DFT results

crystal, symmetry, system, method, remark, result
gaseous Rh(Me-amd)(C2H4)⁺, -, "doublet, cation of: (N,N'-dimethylacetamidinato)(ethylene)rhodium", ωB97X-D3(BJ), -, zero-point energy 5.075 eV
breaking of the Si-N bond by OH⁻(aq) in SiN_x modeled as the cluster Si(NHSiH3)(OH)2-NHSiH3, -, "3 further explicit waters, etchant at 1 mol/L, associative path", ωB97M-V/SMD//B3LYP-D4, this method missed its lab check; ωB97M-V's Si-N barriers are far below those from measured etch rates, "Gibbs energy barrier at 25 °C (largest rise from the reactants or any minimum reached first) 63.8 kJ/mol; log10 of the Eyring rate per bond in s⁻¹ (25 °C, 1 mol/L of etchant) 1.6; log10 of the second-order Eyring rate constant per bond in L mol⁻¹ s⁻¹ (25 °C, dilute limit) 3.9"
W, Im-3m, Cr on W's site at the top of the slip by 1/2[1-11] on (110), RPBE on r²SCAN geometries, not checked against measurements; the guest's magnetic state differs between sites; this method finds another magnetic state, "segregation energy (on the site nearest the fault plane, negative if bound) -0.113 eV"
bulk InAs (F-43m) in which 3.7% of the arsenic sites are occupied by carbon (impurity density 6.6×10²⁰ cm⁻³), -, "periodic array of neutral dopants, at the undoped r2SCAN+rVV10 lattice, no spin-orbit coupling", TASK on r²SCAN geometries, the same calculation in HSE06 missed its lab check, calculated change in the band gap (undoped host with as many holes in jellium) 0.014 eV; rise of the absorption edge (undoped host with as many holes in jellium) 0.416 eV; optical effective mass (undoped host with as many holes in jellium) 0.467 m_e; unscreened plasma energy (undoped host with as many holes in jellium) 1.39 eV
gas-phase dissociation TiCl4(PMe3) → TiCl3(PMe3) + Cl, -, -, PBE0-D3(BJ)//ωB97X-D3(BJ), not checked against measurements, bond dissociation energy at 0 K 3.22 eV
zircon-type HfSiO4, -, "hafnium monovacancy, in its lowest form at each charge", DD-r²SCAN, a doubtful state; not checked against measurements, "relaxation volume (charge -4, Fermi level at the valence band top) 12.9 Å³; relaxation volume (charge -4, Fermi level at the conduction band bottom) -2.7 Å³; slope of the formation energy with tensile biaxial strain in the (001) plane (charge -4, Fermi level at the valence band top) -185 meV/%; slope of the formation energy with tensile strain under uniaxial stress along [100] (charge -4, Fermi level at the valence band top) -88 meV/%"
low-density amorphous structure of InGaZnO4 at 5.24 grams per cubic centimetre, -, "Ga atom (bonded to 4 O; 2.53 Å from the defect) at an O vacancy (charge +2; the missing O was bonded to 2 Ga and 2 Zn; nearest metals Zn at 1.8 Å, Zn at 2.5 Å, Ga at 2.5 Å, Ga at 2.6 Å and Zn at 3.5 Å)", HSE06 on r²SCAN geometries, such values missed their lab check; a learned potential made the glass; includes a lasting rearrangement of the glass, quadrupole coupling C_Q of ⁷¹Ga -24.2 MHz
CH3CH(CH3)OH* → CH3C(CH3)OH* + H* on Co(0001), -, -, RPBE//rev-vdW-DF2, -, activation barrier from the adsorbed reactant 1.40 eV; energy of the transition state relative to the gas-phase reactant 1.48 eV